Calculated properties

According to DD-r²SCANH with spin-orbit coupling, Ta₂Sn₃Zn₂O₁₃ (P1̄) has a lowest direct band-to-band transition energy minus band gap in DD-r2SCANH of 0.02 eV.
At the DD-r²SCANH level, neodymium hafnium oxide (Fd3̄m) (remark: 4f levels left out) shows a lowest direct band-to-band transition energy minus band gap in DD-r2SCANH of 0.00 eV.
At the DD-r²SCANH with spin-orbit coupling level, LuIn(BO3)2 (R-3) shows a lowest direct band-to-band transition energy minus band gap in DD-r2SCANH of 0.44 eV.
According to DD-r²SCANH, sodium aluminum dioxide (Cm) has a lowest direct band-to-band transition energy minus band gap in DD-r2SCANH of 0.13 eV.
According to DD-r²SCANH with spin-orbit coupling, ordered Cs₂Ba₀.₅Ca₀.₅H₄ (P4/nmm) has a lowest direct band-to-band transition energy minus band gap in DD-r2SCANH of 0.91 eV.
According to DD-r²SCANH with spin-orbit coupling, YBaHO₂ (P3₂21) has a lowest direct band-to-band transition energy minus band gap in DD-r2SCANH of 0.28 eV.
According to DD-r²SCANH with spin-orbit coupling, RbKF2 (P63/mmc) has a lowest direct band-to-band transition energy minus band gap in DD-r2SCANH of 0.00 eV.
According to DD-r²SCANH with spin-orbit coupling, PtRbCs₅Te₂ (Amm2) has a lowest direct band-to-band transition energy minus band gap in DD-r2SCANH of 0.09 eV.
At the DD-r²SCANH with spin-orbit coupling level, silver(I) tricyanomethanide (Ima2) shows a lowest direct band-to-band transition energy minus band gap in DD-r2SCANH of 0.07 eV.
According to DD-r²SCANH with spin-orbit coupling, HfLu₂O₄S (R3̄m) has a lowest direct band-to-band transition energy minus band gap in DD-r2SCANH of 0.00 eV.
At the DD-r²SCANH with spin-orbit coupling level, ordered Rb₀.₂₅K₀.₇₅Cu₃Se₂ (R3̄m) shows a lowest direct band-to-band transition energy minus band gap in DD-r2SCANH of 0.00 eV.
According to DD-r²SCANH with spin-orbit coupling, Zr3SnO7 (Pmmn) has a lowest direct band-to-band transition energy minus band gap in DD-r2SCANH of 0.16 eV.